Simulation summary

At the GGA-PBEsol level, V substituting for Ni in L10 NiPt (P4/mmm) (1 in 16) shows an electronic density of states near the Fermi level (within about 0.4 eV) of 1.444 states/eV per atom, a spin polarization near EF of -30.23 %, a net magnetic moment of the simulation cell (spin only) of 12.79 μB and a max. atomic spin moment ms of 0.662 μB.
According to r²SCAN+rVV10, neutral vanadium on the tellurium site (site 5 of 5) in Mo2V2S3Te5 (P3m1) (36-atom simulation cell) (remark: doubtful) has an electronic density of states near the Fermi level (within about 0.4 eV) of 0.296 states/eV per atom, a spin polarization near EF of -12.50 %, a net magnetic moment of the simulation cell (spin only) of 4.23 μB and a max. atomic spin moment ms of 2.319 μB.
At the HSE level, a neutral As vacancy in ZrNbCAs (P-3m1) (32-atom cell) shows an electronic density of states near the Fermi level (within about 0.4 eV) of 0.250 states/eV per atom.
At the MS-PBEl level, an Ag_{Cu} center in PtNiCuAl3 (P3m1) (1-in-6 replacement) shows an electronic density of states near the Fermi level (within about 0.4 eV) of 0.269 states/eV per atom.
At the MS-B86bl level, Zr substituting for V in VPd3 (Pm-3m) (1 in 8) (remark: not the ground state) shows an electronic density of states near the Fermi level (within about 0.4 eV) of 0.779 states/eV per atom, a spin polarization near EF of 57.78 %, a net magnetic moment of the simulation cell (spin only) of 9.458 μB and a max. atomic spin moment ms of 1.555 μB.
According to LDA, a neutral Mg_{Ga} center (site 1 of 2) in MgZrGa6 (P4/mmm) (32-atom simulation cell) has an electronic density of states near the Fermi level (within about 0.4 eV) of 0.382 states/eV per atom.
At the WC level, a Sb_{Si} center in MnFeSi2 (Fm-3m) (1-in-16 replacement) shows an electronic density of states near the Fermi level (within about 0.4 eV) of 0.747 states/eV per atom.
According to GGA-PBEsol, a neutral V_{Pd} center in Pt6PdSn (P4/mmm) (32-atom simulation cell) has an electronic density of states near the Fermi level (within about 0.4 eV) of 0.988 states/eV per atom.
At the GGA-PBEsol level, a neutral V_{Bi} center in CsNa2Bi (P-3m1) (32-atom simulation cell) shows an electronic density of states near the Fermi level (within about 0.4 eV) of 0.300 states/eV per atom.
At the r²SCAN level, Hf substituting for Ta (site 2 of 2) in Ta2WMoN4 (P2/m) (1 in 8) shows an electronic density of states near the Fermi level (within about 0.4 eV) of 0.368 states/eV per atom.
At the GGA-PBEsol level, a La_{Ca} center (14-fold site) in Ca3Pd2 (R-3) (1-in-18 replacement) shows an electronic density of states near the Fermi level (within about 0.4 eV) of 0.443 states/eV per atom.
At the GGA-PBEsol level, an Ir_{Pt} center in LaPtAuGa2 (Cmme) (1-in-6 replacement) shows an electronic density of states near the Fermi level (within about 0.4 eV) of 0.578 states/eV per atom.